AuGa15Bi8P8 (gold gallium bismuth phosphide) (C2) by HSE06 hybrid DFT → theoretical energy gap 0.00 eV
NiVTe2 (Pmna) by r2SCAN meta-GGA → theoretical energy gap 0.00 eV
MgCd3Se4 (magnesium cadmium selenide) (P-43m) by DD-r2SCANH with spin-orbit coupling → theoretical energy gap 2.41 eV
Sr7Mg16TiO24 (Fmm2) by r2SCAN meta-GGA → theoretical energy gap 1.53 eV
Co4Ga3Ge (cobalt gallium germanide) (P4/mmm) by r2SCAN meta-GGA → theoretical energy gap 0.00 eV
Cu2ZnGeS4 (Pc) by r2SCAN meta-GGA → theoretical energy gap 1.08 eV; vs measured: Cu2ZnGeS4 (orthorhombic, Pmn21): band gap = 2.1 eV
Be35PdO36 (Cm) by HSE06 hybrid DFT → theoretical energy gap 2.25 eV
CdC2N2H10Cl4 (P21/c) by HSE06 hybrid DFT → theoretical energy gap 4.75 eV
Ag4CdGe2S7 (Cc) by HSE06 hybrid DFT → theoretical energy gap 1.86 eV
ZrNiSb (Pnma) by HSE06 hybrid DFT → theoretical energy gap 0.00 eV
Sr23PdSn4O32 (P2/m), no spin by r2SCANh → theoretical energy gap 1.69 eV
In10Si2O19 (Pm) by DD-r2SCANH with spin-orbit coupling → theoretical energy gap 3.78 eV